Simulation summary

Crystal, Symmetry, System, Method, Remark, Defect formation energy [eV]
In3Ga3P4Sb2, P1, "neutral Ga vacancy (next to 1 In, 1 P and 2 Sb), 36-atom cell, from the pure elements", hybrid DFT (HSE06), doubtful: it includes the strain energy of another functional's geometry, 2.7
monoclinic Au9Ti, "C2/m, #12", "V_Au (q = 0) (site 1 of 5), Au-rich environment, 30 atoms per supercell", MACE-MPA-0 (machine-learned potential), -, 0.4
cubic Ir4YMg, "F-43m, #216", "Mg_Ir (q = 0), 24-site supercell, all Δμ = 0 relative to the elemental phases", SevenNet-0 (machine-learned potential), -, 0.0
rhombohedral Sn3Ge2SiN8, "R3m, #160", "V_N (q = 0) (site 4 of 4), 56-site supercell, all Δμ = 0 relative to the elemental phases", DFT (LDA), doubtful: it includes the strain energy of another functional's geometry, 2.1